* monoclinic Si2CGe [Cm, monoclinic]: DFT-LDA density of states within about 0.4 eV of the Fermi level 0.116 states/eV per atom
* monoclinic V8CrMo3 [C2/m, monoclinic], +1% biaxial strain in the (100) plane: HSE06 hybrid DFT density of states within about 0.4 eV of the Fermi level 0.855 states/eV per atom, energy relative to the unstrained cell 2.697 meV/atom, mean in-plane stress, positive in tension 3.177 GPa
* tetragonal Sc6AlGaO [P4/nmm, tetragonal]: DFT-LDA density of states within about 0.4 eV of the Fermi level 0.988 states/eV per atom
* hexagonal W3Te4 [P6_3/m, hexagonal]: DFT-LDA density of states within about 0.4 eV of the Fermi level 0.564 states/eV per atom, shear modulus (Hill average) 50.10 GPa, Young's modulus (Hill average) 122.9 GPa, elastic constant C11 126.4 GPa, elastic constant C12 46.49 GPa, elastic constant C13 44.22 GPa
* orthorhombic In2SnGeGa2Se6 [Amm2, orthorhombic], +2.25% biaxial strain in the (001) plane, other dimensions held: r2SCAN meta-GGA density of states within about 0.4 eV of the Fermi level 0.374 states/eV per atom, mean in-plane stress, positive in tension 2.789 GPa
* monoclinic FeCo4Pt8 [C2/m, monoclinic], at 8 GPa: GGA-PBEsol (remark: doubtful: the average over energy may be far from the value at the Fermi level itself, and can even change the other way) density of states within about 0.4 eV of the Fermi level 1.074 states/eV per atom
* monoclinic VSn2TaTe7Se [Pm, monoclinic], at 4 GPa: vdW-DF2 density of states within about 0.4 eV of the Fermi level 0.642 states/eV per atom
* tetragonal Pd9AuSn2 [P4/mmm, tetragonal]: r2SCAN meta-GGA density of states within about 0.4 eV of the Fermi level 0.704 states/eV per atom, shear modulus (Hill average) 39.27 GPa, Young's modulus (Hill average) 109.3 GPa, elastic constant C11 193.5 GPa, elastic constant C12 158.7 GPa, elastic constant C13 153.4 GPa
* orthorhombic VPdPt [Pmmn, orthorhombic]: HSE06 hybrid DFT density of states within about 0.4 eV of the Fermi level 0.560 states/eV per atom
* InPd4BiSb2 [Cc]: r2SCAN meta-GGA density of states within about 0.4 eV of the Fermi level 0.432 states/eV per atom, energy relative to the Imm2 order -11.30 meV/atom
* ScV2B6 [P6/mmm], P6/mmm order with 42% unlike pairs: optB88-vdW density of states within about 0.4 eV of the Fermi level 0.318 states/eV per atom
* tetragonal Ta2Co5NiAl4 [I4/mmm, tetragonal]: HSE06 hybrid DFT density of states within about 0.4 eV of the Fermi level 0.280 states/eV per atom
* hexagonal Zr3TaSb2As2 [P-6m2, hexagonal]: HSE06 hybrid DFT density of states within about 0.4 eV of the Fermi level 0.320 states/eV per atom
* tetragonal Mo10B4AsP [I422, tetragonal], +1% uniaxial strain along [100]: HSE06 hybrid DFT density of states within about 0.4 eV of the Fermi level 0.530 states/eV per atom, energy relative to the unstrained cell 1.350 meV/atom, uniaxial stress, positive in tension 3.324 GPa
* Mn6Te5S [R32]: MS1 (remark: not the ground state; doubtful: it relaxed to a cell whose proportions differ from the given one's by over 8%) density of states within about 0.4 eV of the Fermi level 0.311 states/eV per atom, spin polarisation near the Fermi level 2.12 %, largest spin moment on one atom 4.442 μB
* orthorhombic EuAg [Pnma, orthorhombic]: HSE06 hybrid DFT density of states within about 0.4 eV of the Fermi level 0.507 states/eV per atom, spin polarisation near the Fermi level 15.48 %, shear modulus (Hill average) 14.81 GPa, Young's modulus (Hill average) 37.80 GPa, largest spin moment on one atom 7.059 μB, Poisson's ratio (Hill average) 0.276